Simulation summary

Calculations on interstitial H near the interface of amorphous Al2O3 on β-Ga2O3(-201) (0.0 Å into the β-Ga2O3 from interface 2, bonded to 1 O at charge +1, bonded to 1 Ga at charge -1) with r2SCAN (remark: one site in one model; the H stays a proton, with its electrons on the stack's own atoms; its depth differs with its charge; the same calculation in HSE06 missed its lab check) yield an effective correlation energy U (charge 0) of -2.20 eV.

With PBEsol, we obtain for ZrO2 in the polar orthorhombic Pca2_1 structure with Gd replacing 3.12% and Ga replacing 3.12% of the cations, charge-balanced by vacancies on 1.56% of the O sites (fully relaxed (zero stress), one Zr30GdGaO63 SQS realization, single ferroelectric domain, Voigt axes 1 ∥ long lattice vector and 3 ∥ P counted from fluorite) (remark: not checked against measurements) a piezoelectric constant e33 of -1.25 C/m², a piezoelectric constant e31 of -0.97 C/m², a piezoelectric constant e32 of -1.56 C/m², a piezoelectric constant e15 of -0.11 C/m² and a piezoelectric constant e24 of 0.86 C/m².

Calculations on the Σ51 (117)[1-10] symmetric tilt grain boundary in fcc Rh with r2SCAN yield a shortest Rh-Rh distance of 2.49 Å.

With rev-vdW-DF2, we obtain for the dissociation of Ta(NH)Cl2* into Ta(NH)Cl* and Cl* on N-terminated ε-TaN(10-11) (remark: this method missed its lab check; the barrier may be far too high, as the path may not begin at the reactant's lowest pose) an activation barrier from the adsorbed reactant of 0.62 eV.

Calculations on a C atom (in C2H3O; bonded to 3 H and C) of reacted acetic acid (split into C2H3O (on Ir and O) and OH (on Ir)) on Ir(111), with a quarter layer of O in fcc hollows (2×2) (coverage 0.98 per nm²) with r²SCAN ΔSCF on r²SCAN+rVV10 geometries (remark: not checked against measurements; other products may be lower) yield a core-level C 1s binding-energy shift (relative to C bonded to 3 H and C in gaseous AcOH, after adding the adsorbate-free surface's work function) of -1.26 eV, an initial-state part of the C 1s shift (relative to C bonded to 3 H and C in gaseous AcOH, after adding the adsorbate-free surface's work function) of 0.64 eV and a final-state (screening) part of the C 1s shift (relative to C bonded to 3 H and C in gaseous AcOH, after adding the adsorbate-free surface's work function) of -1.90 eV.

With RPBE on rescaled rev-vdW-DF2 geometries, we obtain for the atomic N adsorbate on the Pt(111) slab (lowest-energy site at a coverage of 2.1 N/nm²) (remark: the same calculation in rev-vdW-DF2 missed its lab check on pure metals) an adsorption energy (N taken from gaseous NH3 minus 3/2 H2, negative if exothermic) of 1.32 eV.

Calculations on the gas-phase dissociative electron attachment e⁻ + PH2(NMe2) → PH2⁻ + NMe2 with B2GP-PLYP-D3(BJ)//ωB97X-D3(BJ) (remark: not checked against measurements) yield a thermochemical threshold energy at 0 K of 1.65 eV.

With r²SCAN+rVV10, we obtain for wurtzite GaN with Li on 4.17% of the cation sites and Zr on 8.33% of the cation sites (stress-free, one quasi-random Ga42Zr4Li2N48 cell, uniform polarization reversal through the layered hexagonal structure) a volume per cation site (at the transition state) of 22.70 Å³, a c/a ratio (at the transition state) of 1.398 and a theoretical band gap (at the transition state) of 1.68 eV.

Calculations on an O atom (bonded to 1 In and 3 Zn; 3.81 Å from the defect) at interstitial H (charge +1; as a hydroxyl; nearest metals In at 2.5 Å, In at 2.7 Å, In at 2.8 Å, Zn at 2.8 Å and In at 2.9 Å) in a-InGaZnO (In:Ga:Zn = 2:1:2) with r2SCAN (remark: not checked against measurements; a learned potential made the glass; includes a lasting rearrangement of the glass; without the cell's charged background, about 0.2 eV higher per unit of positive charge; with the core hole its sign may differ) yield an initial-state O 1s binding-energy shift (relative to its element's mean in the defect-free film) of -0.01 eV and an initial-state O 1s binding-energy shift (relative to the same atom without the defect) of 0.17 eV.

Calculations on the reaction O-H* + (O)2TaCl3* → (O)3TaCl2* + HCl (later ligand exchange; following O-H* + TaCl5 → O-TaCl4* + HCl and then O-H* + O-TaCl4* → (O)2TaCl3* + HCl; the grafted Ta is bonded to two O of the surface) on amorphous SiO2 with 4.1 OH groups per square nanometer (slab model with a 1.45 nm² lateral cell) with ωB97M-V//r²SCAN+rVV10 (remark: r2SCAN+rVV10 missed its lab check on barriers; may be largely strain; one patch of a glass that a learned potential made) yield an activation barrier of 1.24 eV and a reverse barrier (from the adsorbed products) of 0.62 eV.

With ωB97M(2)//PBE0-D3(BJ), we obtain for the gas-phase reaction CoI(CO)4 → Co(CO)4 + I (remark: far from the other functionals) a bond dissociation enthalpy at 298 K of 194.2 kJ/mol.

With rev-vdW-DF2//r²SCAN+rVV10, we obtain for the reaction RuO4 → RuO3* + O* at a full inhibitor layer of 3-hexyne (bound by hexyne → C6H9* + ½ H2; 2.7 per nm²), less one molecule per cell, on clean copper (111) surface (1.48 nm² of surface per supercell) (remark: not checked against measurements) a transition-state energy (relative to the separated reactants) of -2.36 eV, an activation barrier (from the adsorbed state) of 0.08 eV, a shift of the transition-state energy by the inhibitor (inhibited less uninhibited surface, each at its best site) of -0.57 eV and a reaction energy (from the separated reactants to the adsorbed products) of -2.52 eV.

Calculations on an O atom (neighbours Ga at 1.83 Å (which has 4 O), Ga at 1.86 Å (3 O), In at 2.22 Å (6 O); 3.11 Å from the defect) at an O vacancy (charge +1; the missing O was bonded to 2 In and 1 Ga; nearest metals In at 2.4 Å, In at 2.5 Å, Ga at 3.1 Å, Ga at 3.1 Å and In at 3.5 Å) in InGaZnO4 (amorphous, low density, 5.24 g/cm³) with LAK on r²SCAN geometries (remark: a learned potential made the glass; this form is never the stable one in HSE06) yield a net s spin on the atom (in its PAW sphere) of 0.006 electrons and a net p spin on the atom (in its PAW sphere) of 0.056 electrons.

With PBEsol, we obtain for the band of the Si-Si stretch of Si bonded to three C and Si (mixed with the motion of the slab's own bonds; one mode per cell) at the reacting site after the step SiMe3Cl → SiMe3* + Cl* on bare Si(100), with buckled dimers (p(2×2)) (1.2 nm² cell) (remark: not checked against measurements; the product may have lower forms; rough, from few k-points) an infrared intensity (per cell, summed over both in-plane directions) of 13 km/mol.

With r²SCAN-D4//PBE0-D3(BJ), we obtain for the gas-phase reaction Zr(OMe)4(NHMe2) → Zr(OMe)4 + HNMe2 (remark: not checked against measurements) a bond dissociation enthalpy at 298 K of 68.5 kJ/mol.

With rev-vdW-DF2 on r²SCAN+rVV10 geometries, we obtain for one HCl molecule in amorphous phase of Si4O5N2 (most stable site in a single supercell, center 3.14 Å from the nearest unperturbed host atom, shortest guest–host distance d(H–O) = 1.89 Å) (remark: not checked against measurements; a learned potential made the glass; for the intact gas, which may also react with the glass) a solution energy (from the free gas, negative if bound) of -0.44 eV.

Calculations on Ta on Sb's site in rhombohedral Sb2Te3 (R-3m) with r²SCAN+rVV10 (remark: the spin is unsure) yield a unpaired electrons (charge +2) of 0.0, a unpaired electrons (charge +1) of 1, a unpaired electrons (charge 0) of 2, a local moment on the Ta atom (charge +1, in its PAW sphere) of 0.64 μB and a local moment on the Ta atom (charge 0, in its PAW sphere) of 0.90 μB.

With RPBE on r²SCAN+rVV10 geometries, we obtain for a shorted capacitor of tetragonal (P4mm) KNbO3 (001) between VN(001) electrodes (17 cation planes thick, ending in NbO2, rock-salt VN strained to fit the film, abrupt single-domain model) (remark: not checked against measurements; sensitive to the k-mesh; carriers spilled into the film in r2SCAN+rVV10, so barriers and fields reflect a pinned band edge, not the interface) an out-of-plane electric field in the film (negative if it opposes the polarization) of -0.1 MV/cm.

With LDA on r²SCAN+rVV10 geometries, we obtain for a shorted capacitor of wurtzite GaN (0001) between Pd(111) electrodes (8 cation planes thick, fcc Pd strained to fit the film, abrupt single-domain model) (remark: not checked against measurements) an out-of-plane electric field in the film (negative if it opposes the polarization) of -1.2 MV/cm.

Calculations on the reaction Ru(acac)2(CO)2(g) → Ru(s) + 11/2 C(s) + 3 CO2(g) + 7/2 CH4(g) (acac: acetylacetonate) with optB88-vdW//rev-vdW-DF2 (remark: this method missed its lab check, putting depositions too far uphill) yield an electronic reaction energy of -2.87 eV, a reaction free energy with each gas at 1 bar (200 °C) of -6.49 eV, a reaction free energy with each gas at 1 bar (300 °C) of -7.18 eV and a reaction free energy with each gas at 1 bar (400 °C) of -7.85 eV.

Calculations on the gas-phase dissociation SnF4(OH2)⁻ (in loosely held pieces) → SnF3(OH2)⁻ (as loosely held pieces) + F with ωB97M-V//ωB97X-D3(BJ) (remark: not checked against measurements) yield a dissociation energy at 0 K of 2.76 eV.

With detailed balance with unit sticking on rev-vdW-DF2, we obtain for BH2OH adsorbed on the W (110) facet (remark: this method missed its lab check on binding energies) a log10 of the desorption rate constant in s⁻¹ (200 °C) of -7.0, a log10 of the desorption rate constant in s⁻¹ (300 °C) of -2.7 and a log10 of the desorption rate constant in s⁻¹ (400 °C) of 0.3.

Calculations on Mo (Im-3m) (in shear on (110) along [1-10], other stresses relaxed) with r2SCAN yield a volume change (at 17.5% shear strain) of 1.1 %, a volume change (at 18.4% shear strain) of 1.2 %, a volume change (at 19.2% shear strain) of 1.4 % and a volume change (at 21% shear strain) of 1.6 %.

Calculations on a freestanding 0.77 nm thick membrane with (100) surface orientation, made of NiSi (Pnma, No. 62) (12-atomic-layer slab, Si-terminated on both sides, unrelaxed spacing of 0.87 Å to the subsurface Ni layer, ordered H adlayer of 5.4 atoms/nm² on the top surface) with RPBE on rescaled r²SCAN geometries (remark: not checked against measurements) yield an adsorption energy per H atom (against ½ H2, negative if bound, without zero-point energy) of -0.23 eV.

With harmonic transition-state theory on rev-vdW-DF2, we obtain for the reaction H2O* + O* → 2 OH* on Ru(0001) precovered with 9.8 CO per nm² (slab area 1.02 × 10⁻¹⁴ cm² per cell) (remark: this method missed its lab check on clean surfaces' barriers) a log10 of the forward rate constant in s⁻¹ (200 °C, per site at unit coverages) of 7.0, a log10 of the forward rate constant in s⁻¹ (300 °C, per site at unit coverages) of 8.0, a log10 of the forward rate constant in s⁻¹ (400 °C, per site at unit coverages) of 8.7 and a log10 of the backward rate constant in s⁻¹ (300 °C, per site at unit coverages) of 8.5.

With r²SCAN+rVV10//rev-vdW-DF2, we obtain for the reaction Al3Sc(s) + Al(CH3)3(g) → Al4C3(s) + ScH2(s) + 7/2 H2(g) (remark: this method missed its lab check, putting depositions too far uphill) an electronic reaction energy of -0.65 eV, a reaction free energy with each gas at 1 bar (200 °C) of -2.11 eV, a reaction free energy with each gas at 1 bar (300 °C) of -2.25 eV and a reaction free energy with each gas at 1 bar (400 °C) of -2.40 eV.

Calculations on the reaction [Cu(H2O)4]⁺ + CHN4⁻ ⇌ [Cu(CHN4)(H2O)2] + 2 H2O in aqueous solution (ligand, in any protonation state: tetrazolate) with PBE0-D3(BJ)/SMD//B3LYP-D4 with 12 explicit outer waters (remark: the same calculation in ωB97M-V/SMD missed its lab check; the method's mean absolute error on like measurements is 2.2 log units) yield a log10 of the binding constant at 25 °C of 5.5.

Calculations on the polar dissociation of an isolated IrCl2(OH) molecule to IrCl2⁺ and OH⁻ by electron impact with ωB97M-V//ωB97X-D3(BJ) (remark: not checked against measurements; a ground state's spin is unsure) yield a thermochemical threshold energy at 0 K of 10.84 eV.

Calculations on polar orthorhombic HfO2 containing Si on 6.25% of the cation sites in a planar arrangement, adjacent cation planes normal to the b axis being filled in turn (polar–spacer layer exchange pathway, uniform ferroelectric switching in a Hf30Si2O64 supercell at zero stress) with PBEsol (remark: the same calculation in r2SCAN+rVV10 missed its lab check; real films switch at far lower fields) yield an intrinsic coercive field from the path's steepest slope (forward) of 5.1 MV/cm and an intrinsic coercive field from the path's steepest slope (backward) of 7.4 MV/cm.

With transition-state theory on ωB97M-V//PBE0-D3(BJ), we obtain for the gas-phase reaction SbMe3 + H2O → SbMe2(OH) + CH4 (remark: not checked against measurements; the barrier from the reactants' complex may be much higher) a log10 of the rate per molecule in s⁻¹ under 100 Pa of the co-reactant (200 °C) of -16.9, a log10 of the rate per molecule in s⁻¹ under 100 Pa of the co-reactant (300 °C) of -13.4 and a log10 of the rate per molecule in s⁻¹ under 100 Pa of the co-reactant (400 °C) of -10.9.

With r2SCAN, we obtain for one H substituting for O in amorphous In-Ga-Zn oxide (In:Ga:Zn = 3:2:1) (total charge +1, r(H–In)₁ = 1.86 Å, r(H–In)₂ = 2.27 Å, r(H···O) = 2.73 Å to the nearest O) (remark: a learned potential made the glass; this method's wavenumbers just missed their lab check) a highest harmonic wavenumber of H of 1344 cm-1 and a Bader charge of H of -0.48 e.

Calculations on HfO2 in the polar orthorhombic Pca2_1 structure with Y replacing 12.5% and Ti replacing 6.25% of the cations, charge-balanced by vacancies on 3.12% of the O sites (relaxed lattice parameters and positions (zero stress), one Hf26Y4Ti2O62 SQS, no configurational averaging) with HSE06 (remark: not checked against measurements; the polar phase is strongly distorted) yield a Hill bulk modulus of 211 GPa and a Hill shear modulus of 96 GPa.